Calculated properties

| compound | symmetry | case | theory | remark | result |
|---|---|---|---|---|---|
| Cs2SrMnBr6 | P-3m1, trigonal | - | PBEsol+DMFT | - | highest long-lived on-site d-electron moment in the paramagnetic (PM) phase 4.875 Bohr magnetons; maximum instantaneous local moment of a d shell 4.888 Bohr magnetons |
| Mg4ZnCd3In4 | P-43m, cubic | - | MS-PBEl | - | mean density of states in a window of roughly ±0.4 eV centred on E_F 0.359 states/eV per atom |
| Na2InSbI3Br3 | P1, triclinic | - | PBEsol | doubtful | mean electronic dielectric constant ε_∞ 5.923; directionally averaged long-wavelength refractive index 2.434 |
| cubic antiperovskite Ca3SnO | - | +1.5% biaxial strain in the (111) plane, other dimensions held | PBEsol | - | strain energy 4.591 meV atom⁻¹; average in-plane normal stress (+ tensile, − compressive) 2.179 GPa |
| Ag2CoSn | P63/mmc, hexagonal | on the lattice of Mg2CoSn | BLYP | - | mean density of states in a window of roughly ±0.2 eV centred on E_F 0.799 states/eV per atom; maximum site-projected spin moment 0.001 Bohr magnetons |
| BaN6 | Fddd, orthorhombic | - | PBEsol | - | computed band gap E_g 3.7 eV |
| Pd4AuIn | C2/m | - | HSE06 | - | lowest optical phonon frequency at Γ (imaginary shown as negative) 94.93 cm-1 |
| LiGa3As2Te2 | P-4m2 | - | HISS | - | computed lowest direct band-gap energy E_dir 1.801 eV; directional harmonic mean hole mass ⟨1/m_h*⟩⁻¹ 0.311 m0 |
| TiCoNi | Imma, orthorhombic | - | PBEsol | doubtful: the cell and its end members may not have kept one structure | ΔE_mix vs. Fd-3m TiCo2 and Fd-3m TiNi2 12.23 meV atom⁻¹ |
| Y3ZnCu2 | P4/mmm, tetragonal | - | PBEsol | - | mean density of states in a window of roughly ±0.2 eV centred on E_F 0.696 states/eV per atom; G_H 37.87 GPa; Young's modulus (Voigt–Reuss–Hill average) 97.17 GPa; elastic modulus C11 117.4 GPa; elastic modulus C12 53.73 GPa; elastic modulus C13 53.59 GPa |
| YInAl2N4 | I-4, tetragonal | - | PET-OMAD-S (machine-learned potential) | - | G_H 56.72 GPa; Young's modulus (Voigt–Reuss–Hill average) 151.4 GPa; elastic modulus C11 212.4 GPa; elastic modulus C12 128.4 GPa; elastic modulus C13 132.7 GPa; elastic modulus C33 170.9 GPa |
| Pd10CdIn | C2/m, monoclinic | - | r²SCAN | doubtful | mean density of states in a window of roughly ±0.4 eV centred on E_F 0.864 states/eV per atom |